DFT results

clean silicon (111) surface with a 2×2 array of adatoms, reaction Si3H8(g) → Si3H7* + H* (dissociative adsorption; Si3H7 goes to the Si rest atom and H to the Si adatom) at an adatom and the nearest rest atom (bare Si and bare Si), 1.54 nm² simulation cell; r²SCAN+rVV10 (remark: this method missed its lab check on barriers; a lower path may exist); activation barrier (from the adsorbed state) 0.64 eV; transition-state energy (relative to the separated reactants) 0.17 eV; reverse barrier 2.39 eV; overall barrier (largest rise from any state to a later one) 0.64 eV
CdTe (F-43m) at a substitutional Na doping level of 4.5×10²⁰ cm⁻³ (Cd-site dopant fraction x = 3.12%), periodic dopant array, charge state q = 0, cell fixed to the undoped r2SCAN+rVV10 lattice, no SOC; LAK on r²SCAN geometries (remark: the same calculation in HSE06 missed its lab check); rise of the absorption edge 0.287 eV; optical effective mass of the holes 0.654 m_e; unscreened plasma energy 0.976 eV
interstitial Ga atom in low-density a-SiO<sub>2</sub>, charge +1 e, most stable site in each amorphous cell, cell-averaged; r2SCAN (remark: the glass is a bond-switching model); Bader charge of Ga 0.89 e; net spin moment 0.0 μB
tetragonal zirconium orthosilicate (ZrSiO<sub>4</sub>) (I4<sub>1</sub>/amd), F<sub>O</sub>-H<sub>i</sub>, charge -1, spin 1/2, about C1 symmetry, nucleus: O with 1 Si at 1.61 Å and 2 Zr at 2.19 Å, 2.19 Å from the atom with the most spin, the higher in isotropic coupling's size of 2 such; r²SCAN on HSE06 geometries (remark: in a test radical the isotropic part was over 25% off the all-electron value); isotropic ¹⁷O hyperfine coupling a 0.69 MHz; axial ¹⁷O hyperfine coupling b (A∥ = a + 2b) -1.04 MHz
rutile TiO2 (P42/mnm), Mg on Ti's site next to interstitial H, charge 0, spin 1/2, about C1 symmetry, nucleus: O with 3 Ti at 1.92 to 2.01 Å, 2.69 Å from the atom with the most spin; r²SCAN on HSE06 geometries (remark: this charge is never the stable one; in a test radical the isotropic part was over 25% off the all-electron value); isotropic ¹⁷O hyperfine coupling a -5.47 MHz; axial ¹⁷O hyperfine coupling b (A∥ = a + 2b) -5.57 MHz
SiH<sub>3</sub>N(CH<sub>3</sub>)<sub>2</sub>* dissociation into N(CH<sub>3</sub>)<sub>2</sub>* + SiH<sub>3</sub>* on the silicon-terminated (210) surface of HfSi (b < c < a setting); r²SCAN+rVV10//rev-vdW-DF2 (remark: not checked against measurements); reaction energy (each species adsorbed separately) 0.20 eV
decomposition of surface-bound CH<sub>3</sub>C(CH)O to surface-bound CH<sub>3</sub>CCH and oxygen adatom on Ir(100); harmonic transition-state theory on r²SCAN+rVV10//rev-vdW-DF2 (remark: the same calculation in rev-vdW-DF2 missed its lab check on barriers); log10 of the forward rate constant in s⁻¹ (200 °C) 2.9; log10 of the forward rate constant in s⁻¹ (300 °C) 4.7; log10 of the forward rate constant in s⁻¹ (400 °C) 6.0; log10 of the backward rate constant in s⁻¹ (300 °C, per site at unit coverages) 1.4
bare rutile SnO2(110), ligand transfer O* + MoF6 → O-MoF5* + F*, which hands F to a top Sn atom (originally bonded to 5 O), 1.29 nm² cell; rev-vdW-DF2//r²SCAN+rVV10 (remark: not checked against measurements; sensitive to the slab's thickness); adsorption energy before reaction (negative if bound) -1.14 eV; reaction energy (from the separated reactants to the product) -1.61 eV; reaction energy (from the separated reactants to the product, at the best site found) -1.85 eV